Simulation summary

We ran HSE06 on Fe2Sn (space group P-3m1) (spins ferromagnetic) and found that its electronic density of states near the Fermi level (within about 0.4 eV) is 0.328 states/eV per atom, its spin polarization ratio near the Fermi energy is -44.94 % and its largest atomic spin magnetic moment is 3.052 μ_B.
When cubic Os3Al (space group Fm-3m, cubic) is calculated with TM, the atomic volume is 13.9 Å³/atom.
We ran r²SCAN on tetragonal Ca2Cu2ZnO2S2 (space group I4/mmm, tetragonal) (+3% equibiaxial strain in (100), other strain components zero) and found that its effective mass of electrons is 0.23 mₑ.
When triclinic AuCu4Ni2 (space group P-1, triclinic) is calculated with PET-OMat-S (machine-learned potential), the bulk modulus K is 159 GPa.